DFT results

atomic I adsorbed on Si-terminated HfSi(210) (axes b < c < a) by RPBE//rev-vdW-DF2 (remark: the same calculation in rev-vdW-DF2 missed its lab check) → adsorption energy (negative if bound) -2.48 eV, formation energy (against HI(g) and H2(g)) -1.44 eV
clean (111) surface of platinum, one impact of a neutral 6.8 eV Xe atom, incident at 45° from the normal, on a line that passes 1.40 Å from Pt at the top and 1.12 Å from Pt at the top, slab at 0 K, depths below the host's highest atom, negative above it by r2SCAN molecular dynamics (remark: one trajectory, not a mean) → distance from the projectile to its nearest atom (at 128.4 fs) 2.29 Å, distance from the projectile to its nearest atom (at 134.2 fs) 2.28 Å, distance from the projectile to its nearest atom (at 191.9 fs) 2.67 Å, distance from the projectile to its nearest atom (at 246.3 fs) 3.23 Å, distance from the projectile to its nearest atom (at 300.4 fs) 4.01 Å, distance from the projectile to its nearest atom (at 354.9 fs) 4.49 Å
OH/H-terminated Si(100)-(2×1) (one of each per dimer, all OH on the same side of the dimer row), N atom (in C12H33HfN4; bonded to 2 C and Hf; accepting an H bond from O; one of 3 alike) of reacted Hf(NEtMe)4 (turned into C12H33HfN4 (with H from the slab, on O)), coverage 0.42 per nm² by r2SCAN ΔSCF on r2SCAN+rVV10 geometries (remark: not checked against measurements; other products may be lower) → core-level N 1s binding-energy shift (relative to N bonded to 2 C and Hf in gaseous Hf(NEtMe)4) -0.68 eV, initial-state part of the N 1s shift (relative to N bonded to 2 C and Hf in gaseous Hf(NEtMe)4) 0.39 eV, final-state (screening) part of the N 1s shift (relative to N bonded to 2 C and Hf in gaseous Hf(NEtMe)4) -1.07 eV
gas-phase electron-impact dissociative ionization MgI + e⁻ → Mg⁺ + I + 2e⁻ by B2GP-PLYP-D3(BJ)//ωB97X-D3(BJ) (remark: not checked against measurements) → thermochemical threshold energy at 0 K 9.53 eV
fluorinated α-phase Al2O3(0001) with 15.3 F per square nanometre, reaction Al(hfac)* + 2 F* → Al vacancy + AlF2(hfac)(g) at a top Al atom (originally bonded to 3 O and 3 F), 1.37 nm² cell by RPBE//r2SCAN+rVV10 (remark: not checked against measurements; a state may be metastable) → desorption energy of the etch product -0.95 eV
O-covered Ir(111) (0.25 ML, fcc sites, 2×2), C atom (bonded to H and 2 C, and to Ir of the surface) of intact adsorbed hexafluoroacetylacetone (enol), coverage 0.98 per nm² by RPBE ΔSCF on r2SCAN+rVV10 geometries (remark: not checked against measurements; a bond of the surface opens) → core-level C 1s binding-energy shift (relative to C bonded to H and 2 C in gaseous Hhfac, after adding the adsorbate-free surface's work function) -2.07 eV
rutile TiO2 with 1 S for O in 8 formula units, stress-free, space group Cm, the ideal rutile cell's axes a ≤ b, single domain at 0 K and fixed strain by DFT (LDA) (remark: the same calculation in r2SCAN+rVV10 missed its lab check; the cell is polar, so this may be a frozen ferroelectric's response; undoped rutile TiO2 comes out much too soft) → lowest principal static permittivity 41.6, middle principal static permittivity 93.7, highest principal static permittivity 128
clean (110) face of GaP, reaction N (adatom) + P (top layer) → N (top layer) + P (adatom) (an adatom's exchange into the top layer), 1.25 nm² cell by HSE06-D3(BJ)//r2SCAN+rVV10 (remark: not checked against measurements) → activation barrier (from an intermediate) 1.45 eV, reverse barrier (from an intermediate) 1.05 eV
a-Si3N4 with 4.3 NH2/nm² and 4.3 NH/nm², reaction Mo(cht)(CO)3 → Mo(cht)(CO)2* + CO (Mo(cht)(CO)3 = tricarbonyl(cycloheptatriene)molybdenum) at a full inhibitor layer of acetic acid (bound by AcOH + NH2* → C2H3O2* + NH3; 4.3 per nm²), less one molecule per cell,, 1.16 nm² cell, gas at 10 Pa by transition-state theory on HSE06-D3(BJ)//r2SCAN+rVV10 (remark: not checked against measurements; its edge-sharing tetrahedra may be unusually reactive; one patch of a glass that a learned potential made; the slab has a lower form; with estimated vibrations) → log10 of the rate constant of the reaction from the adsorbed state in s⁻¹ (250 °C) -4.1
gas-phase reaction AlCl3(py) → AlCl3 + pyridine, py: pyridine by r2SCAN-D4//PBE0-D3(BJ) (remark: this method missed its lab check) → bond dissociation enthalpy at 298 K 171.5 kJ/mol
T-phase (P42/nmc) HfO2 (101) film with 6 layers of metal ions and vacuum on both sides, indexed on a 3.6 × 3.6 × 5.2 Å cell, bare, doped with 2 In for Hf and 1 O vacancy per 45 Å² cell, dopants in the outermost cation layer by PBEsol on r2SCAN+rVV10 geometries (remark: the same calculation in r2SCAN+rVV10 missed its lab check; includes the doped film's leaving its phase; the doped film is only metastable with the dopants in the middle) → segregation energy from the film's middle (negative if favorable) -1.395 eV per In
aqueous cleavage of the Si-H bond of Si(SiH3)(NH2)(OH)-H (a cluster model of silicon with nitrogen) by F⁻, 3 further explicit waters, etchant at 1 mol/L, associative path by ωB97M-V/SMD//B3LYP-D4 (remark: this method missed its lab check) → Gibbs energy of the reactant complex relative to the separated reactants (25 °C) 27.9 kJ/mol, Gibbs energy of the first transition state relative to the separated reactants (Si-F forms, 25 °C) 68.7 kJ/mol, Gibbs energy of the first intermediate relative to the separated reactants (adduct, 25 °C) 33.9 kJ/mol, Gibbs energy of the second transition state relative to the separated reactants (H transfer, 25 °C) 63.0 kJ/mol, Gibbs energy of the second intermediate relative to the separated reactants (adduct, 25 °C) 31.3 kJ/mol, Gibbs energy of the third transition state relative to the separated reactants (Si-O forms, 25 °C) 63.4 kJ/mol
GaAs (F-43m), C on Ga's site at the intrinsic stacking fault on (111), charge +1 by r2SCAN (VASP) → Bader charge of C (on the site nearest the fault plane) -0.8 e, shortest C-As distance (on the site nearest the fault plane) 2.107 Å, displacement of C off its site (on the site nearest the fault plane) 0.03 Å, Bader charge of C (far from the fault) -0.8 e, shortest C-As distance (far from the fault) 2.115 Å, displacement of C off its site (far from the fault) 0.00 Å
a-InGaZnO (In:Ga:Zn = 2:1:1), In atom (neighbours O at 2.09, 2.13, 2.15, 2.60 and 2.61 Å; nearest metal Zn at 3.04 Å; 2.01 Å from the defect) with the most spin in its sphere at an O vacancy (charge +1; the missing O was bonded to 2 In and 2 Zn; nearest metals Zn at 1.8 Å, Zn at 1.9 Å, In at 2.0 Å, In at 2.4 Å and Ga at 3.7 Å) by HSE06 on r2SCAN geometries (remark: not checked against measurements; a learned potential made the glass; it may ionize in a larger cell; this method's Ga and In couplings were 30 to 70% too small in two measured radicals; the isotropic part lacks core polarization; this form is never the stable one in HSE06) → isotropic ¹¹⁵In hyperfine coupling 2100 MHz, principal ¹¹⁵In hyperfine value (smallest in size) 2054 MHz, principal ¹¹⁵In hyperfine value (middle in size) 2058 MHz, principal ¹¹⁵In hyperfine value (largest in size) 2187 MHz
H interstitial at the a-SiO2/a-InGaZnO4 interface, structural model 2, 4.0 Å into the amorphous SiO2 from interface 2, bonded to 1 O at charge +1, bonded to 1 Si at charge -1 by HISS (remark: one site in one model; a metastable level in HSE06; the same calculation in HSE06 missed its lab check) → transition level above valence band of amorphous InGaZnO4 (0/-1) 3.13 eV
amorphous HfO2 on amorphous InGaZnO4, In atom (bonded to 4 O at 2.01 to 2.18 Å; 2.4 Å from the defect's centre; 1.5 Å into the amorphous InGaZnO4 from the interface) at an O vacancy with added F (charge +1; 2.6 Å into the amorphous InGaZnO4 from the interface) in a stack by PBEsol ΔSCF on HSE06 geometries (remark: atoms' shifts narrowly missed their lab check; one small model of the interface; includes a wider rearrangement of the stack) → core-level In 3d binding-energy shift (relative to the mean line inside the amorphous InGaZnO4 without the defect) 0.19 eV, initial-state part of the In 3d shift (relative to the mean line inside the amorphous InGaZnO4 without the defect) 0.13 eV, final-state (screening) part of the In 3d shift (relative to the mean line inside the amorphous InGaZnO4 without the defect) 0.06 eV
bare NiSi(010), in the setting Pnma, whose b is the shortest axis, surface Ni atom (bonded to 4 Si, and to 2 Si of the adsorbate; 0.2 Å above the adsorbate-free surface's top heavy atom) beside reacted Si2H6 (split into H4Si2 (on Ni) and 2 × H (on Si)), coverage 0.89 per nm² by r2SCAN ΔSCF on r2SCAN+rVV10 geometries (remark: its lab check passed, but had no case like this; the thin slab distorts; the surface is metastable, as it has a lower form; other products may be lower) → core-level Ni 2p3/2 binding-energy shift (relative to the substrate's own line) -0.10 eV, initial-state part of the Ni 2p3/2 shift (relative to the substrate's own line) -0.11 eV, final-state (screening) part of the Ni 2p3/2 shift (relative to the substrate's own line) 0.01 eV
rock-salt magnesium oxide, complex formed by the H interstitial and a Mg vacancy, charge -1, atom: O with 5 Mg at 1.99 to 2.05 Å, 2.2 Å from the defect by DFT-r2SCAN → Bader charge of O (ground state) -1.64 e, change in the Bader charge of O (from the perfect crystal) 0.03 e
OH⁻ formation from gaseous MoF5(OH) by electron-induced ion-pair dissociation, leaving MoF5⁺ by PBE0-D3(BJ)//ωB97X-D3(BJ) (remark: not checked against measurements) → thermochemical threshold energy at 0 K 11.22 eV
gaseous Ru(O2CH)2⁺, quartet, cation of: bis(formato)ruthenium by ωB97X-D3(BJ) → Hirshfeld charge on the Ru atom 0.98 e, Hirshfeld charge on each formato ligand 0.01 e, Hirshfeld spin population on the Ru atom 2.67, Hirshfeld spin population on each formato ligand 0.17
RhZn13 (C2/m), r2SCAN structure, axes c < b < a by DFT-HSE06 → mean Fermi velocity 11.5 ×10⁵ m/s
hydroxylated m-ZrO2(-111) with 4.5 bridging OH/nm², band of the O-H stretch of OH bonded to two Zr (one mode per cell) at the reacting site before the step O-H* + SiMe3(NMe2) → O-SiMe3* + HNMe2, 1.3 nm² cell by r2SCAN+rVV10 (remark: such values missed their lab check in r2SCAN+rVV10) → harmonic wavenumber 3777 cm-1, anharmonic wavenumber (Morse estimate) 3590 cm-1, harmonic wavenumber with D in place of H 2748 cm-1
amorphous-phase Ga2O3, Ga atom (bonded to 5 O; 3.34 Å from the defect) at interstitial H (charge -1; as a hydroxyl; nearest metals Ga at 2.4 Å, Ga at 2.4 Å, Ga at 2.8 Å, Ga at 3.0 Å and Ga at 3.3 Å) by HSE06 on r2SCAN geometries (remark: such values missed their lab check; a learned potential made the glass; metals trap two of the electrons, and in HSE06 such forms are almost never as stable as charge +1; includes a lasting rearrangement of the glass) → quadrupole coupling C_Q of ⁷¹Ga -25.0 MHz
Ge-doped polar orthorhombic (Pca2_1) Hf0.5Zr0.5O2 with Ge on 6.25% of the cation sites and uncompensated vacancies on 3.12% of the O sites, stress-free, one quasi-random Hf15Zr15Ge2O62 cell, single domain, axis 1 the long one and 3 along the polarization as counted from fluorite by r2SCAN+rVV10 (remark: not checked against measurements) → piezoelectric constant d31 -5.0 pm/V, piezoelectric constant d32 -3.8 pm/V, piezoelectric constant d15 -9.2 pm/V, piezoelectric constant d24 7.3 pm/V
Al–Gd co-doped polar o-phase HfO2 (Pca2_1) with Al on 3.12% and Gd on 3.12% of cation sites, compensated by vacancies on 1.56% of O sites, stress-free, one quasi-random Hf30AlGdO63 cell by DFT-r2SCAN (remark: not checked against measurements) → mean optical permittivity 4.61
one adsorbed Al atom at an A-type step (square, {100}-like step face) on Al(111) by r2SCAN+rVV10 → distance to the nearest Al atom (at the step's foot) 2.70 Å, magnitude of its Hirshfeld spin moment (at the step's foot) 0.00 μB
Al(CH3CH(CH2)CH3)3 adsorbed on Al/Ir-terminated IrAl(110) by detailed balance with unit sticking on optB88-vdW//rev-vdW-DF2 (remark: the same calculation in rev-vdW-DF2 missed its lab check on binding energies) → log10 of the desorption rate constant in s⁻¹ (200 °C) -1.5, log10 of the desorption rate constant in s⁻¹ (300 °C) 2.2, log10 of the desorption rate constant in s⁻¹ (400 °C) 4.7
H_i in amorphous InGaZnO4 generated with a cooling rate of 3 K/ps, mean over samples by DFT-HSE06 (remark: a learned potential made the glass; the activation energy is too high, to judge by measurements) → long-range migration barrier from the deepest site (charge +1) 1.31 eV
surface-bound MoI4 on silicon-terminated Mo5Si3(110) by rev-vdW-DF2 (remark: some starts fell apart, so it may be short-lived) → zero-point energy change on adsorption 0.02 eV, net Bader charge on the adsorbate -0.73 e, work function change on adsorption (one adsorbate per 1.01 nm²) 0.22 eV, highest harmonic wavenumber of the adsorbate 242 cm-1
dissociation of adsorbed NH2 into adsorbed NH and H on Ru(10-15) by r2SCAN+rVV10//rev-vdW-DF2 (remark: the same calculation in rev-vdW-DF2 missed its lab check) → activation barrier from the adsorbed reactant 1.19 eV
a-GaZnO (Ga:Zn = 5:1), Ga atom (bonded to 5 O; 3.81 Å from the defect) at interstitial H (charge -1; as a hydroxyl; nearest metals Ga at 2.4 Å, Ga at 2.4 Å, Zn at 2.9 Å, Ga at 2.9 Å and Ga at 3.3 Å) by DFT-r2SCAN (remark: not checked against measurements; a learned potential made the glass; metals trap two of the electrons, and in HSE06 such forms are almost never as stable as charge +1; without the cell's charged background, about 0.2 eV higher per unit of positive charge; with the core hole its sign may differ) → initial-state Ga 1s binding-energy shift (relative to its element's mean in the defect-free film) -0.22 eV, initial-state Ga 1s binding-energy shift (relative to the same atom without the defect) 0.16 eV
ZrO2:Mg (Pca2₁, 9.38% cation-site substitution, 4.69% of O sites vacant for charge balance), stress-free, one quasi-random Zr29Mg3O61 cell, lowest unconstrained path found for polarization reversal in 32 formula units by r2SCAN+rVV10 (remark: a more distorted form of the stress-free polar phase is lower) → volume per cation site (at the transition state) 33.62 Å³, theoretical band gap (at the transition state) 4.01 eV